DFT results

optB88-vdW//rev-vdW-DF2 run on the reaction ScCp2Cl(g) + 2 [AlCl3]2(g) + 7 H2(g) → Al3Sc(s) + AlCl(g) + 2 CpH(g) + 12 HCl(g) (remark: this method missed its lab check, putting depositions too far uphill) finished: electronic reaction energy = 18.46 eV, reaction free energy with each gas at 1 bar (200 °C) = 14.72 eV, reaction free energy with each gas at 1 bar (300 °C) = 13.94 eV, reaction free energy with each gas at 1 bar (400 °C) = 13.18 eV
optB88-vdW//rev-vdW-DF2 run on the reaction Ru(dmbd)(CO)3(g) + 17/2 O2(g) → Ru(s) + 6 CO2(g) + 3 CO(g) + 5 H2O(g), dmbd: 2,3-dimethylbutadiene (remark: this method missed its lab check, putting depositions too far uphill) finished: electronic reaction energy = -32.28 eV, reaction free energy with each gas at 1 bar (200 °C) = -35.13 eV, reaction free energy with each gas at 1 bar (300 °C) = -35.73 eV, reaction free energy with each gas at 1 bar (400 °C) = -36.32 eV
RPBE//rev-vdW-DF2 run on reaction Rh(CH2CHCHCH2)Cp(g) + 1/2 CH3OH(g) → Rh(s) + CH2CHCHCH2(g) + 1/2 HCHO(g) + 5/2 C2H2(g) + 1/2 H2(g) (remark: this method missed its lab check, putting depositions too far uphill) finished: electronic reaction energy = 5.17 eV, reaction free energy with each gas at 1 bar (200 °C) = 2.40 eV, reaction free energy with each gas at 1 bar (300 °C) = 1.89 eV, reaction free energy with each gas at 1 bar (400 °C) = 1.39 eV
RPBE//rev-vdW-DF2 run on reaction Ni(PF3)4(g) + SiH3CH3(g) → NiSi(s) + 4 PF3(g) + H2(g) + CH4(g) (remark: this method missed its lab check, putting depositions too far uphill) finished: electronic reaction energy = 0.19 eV, reaction free energy with each gas at 1 bar (200 °C) = -2.73 eV, reaction free energy with each gas at 1 bar (300 °C) = -3.29 eV, reaction free energy with each gas at 1 bar (400 °C) = -3.84 eV
optB88-vdW//rev-vdW-DF2 run on reaction Mo((CH3)3CN)2(N(CH3)2)2(g) + 6 H2(g) → Mo(s) + 2 CH3NCH2(g) + N2(g) + 8 CH4(g) (remark: this method missed its lab check, putting depositions too far uphill) finished: electronic reaction energy = -2.48 eV, reaction free energy with each gas at 1 bar (200 °C) = -5.36 eV, reaction free energy with each gas at 1 bar (300 °C) = -6.03 eV, reaction free energy with each gas at 1 bar (400 °C) = -6.67 eV
rev-vdW-DF2 run on reaction 3 NiSi(s) + Ni(PF3)4(g) → 2/3 Ni5P4(s) + 2/3 NiP2(s) + 3 SiF4(g) (remark: this method missed its lab check, putting depositions too far uphill) finished: electronic reaction energy = -8.94 eV, reaction free energy with each gas at 1 bar (200 °C) = -10.18 eV, reaction free energy with each gas at 1 bar (300 °C) = -10.41 eV, reaction free energy with each gas at 1 bar (400 °C) = -10.64 eV
rev-vdW-DF2 run on reaction Co(tmeda)Cl2(g) + 2 SiH3CH3(g) → CoSi2(s) + tmeda(g) + C2H4(g) + 3 H2(g) + 2 HCl(g), tmeda: tetramethylethylenediamine (remark: this method missed its lab check, putting depositions too far uphill) finished: electronic reaction energy = 0.67 eV, reaction free energy with each gas at 1 bar (200 °C) = -1.87 eV, reaction free energy with each gas at 1 bar (300 °C) = -2.32 eV, reaction free energy with each gas at 1 bar (400 °C) = -2.78 eV
r2SCAN+rVV10//rev-vdW-DF2 run on reaction Ir(MeCp)(chd)(g) → Ir(s) + 33/4 C(s) + 15/4 CH4(g), chd: 1,3-cyclohexadiene (remark: this method missed its lab check, putting depositions too far uphill) finished: electronic reaction energy = -5.63 eV, reaction free energy with each gas at 1 bar (200 °C) = -7.41 eV, reaction free energy with each gas at 1 bar (300 °C) = -7.73 eV, reaction free energy with each gas at 1 bar (400 °C) = -8.05 eV
rev-vdW-DF2 run on the reaction 1/2 [RhCl3]2(g) + 4 AlI3(g) → RhAl(s) + 3 AlClI2(g) + 3 I2(g) (remark: this method missed its lab check, putting depositions too far uphill) finished: electronic reaction energy = -1.33 eV, reaction free energy with each gas at 1 bar (200 °C) = -2.16 eV, reaction free energy with each gas at 1 bar (300 °C) = -2.32 eV, reaction free energy with each gas at 1 bar (400 °C) = -2.48 eV
RPBE//rev-vdW-DF2 run on reaction Pt(CH3)2(cod)(g) + 1/2 Si2H6(g) → PtSi(s) + 5 C2H2(g) + 11/2 H2(g), cod: 1,5-cyclooctadiene (remark: this method missed its lab check, putting depositions too far uphill) finished: electronic reaction energy = 10.08 eV, reaction free energy with each gas at 1 bar (200 °C) = 2.55 eV, reaction free energy with each gas at 1 bar (300 °C) = 1.26 eV, reaction free energy with each gas at 1 bar (400 °C) = -0.05 eV
r2SCAN+rVV10//rev-vdW-DF2 run on reaction Ni(PF3)4(g) + 2 Al(CH3)2Cl(g) + 3/2 H2(g) → NiAl(s) + Al(CH3)Cl2(g) + 4 PF3(g) + 3 CH4(g) (remark: this method missed its lab check, putting depositions too far uphill) finished: electronic reaction energy = -0.69 eV, reaction free energy with each gas at 1 bar (200 °C) = -2.90 eV, reaction free energy with each gas at 1 bar (300 °C) = -3.36 eV, reaction free energy with each gas at 1 bar (400 °C) = -3.80 eV
RPBE//rev-vdW-DF2 run on reaction MoO2Cl2(g) + 5 SiH3Cl(g) → MoSi2(s) + SiCl2(g) + 2 SiO(g) + 5 H2(g) + 5 HCl(g) (remark: this method missed its lab check, putting depositions too far uphill) finished: electronic reaction energy = 5.39 eV, reaction free energy with each gas at 1 bar (200 °C) = 1.07 eV, reaction free energy with each gas at 1 bar (300 °C) = 0.25 eV, reaction free energy with each gas at 1 bar (400 °C) = -0.59 eV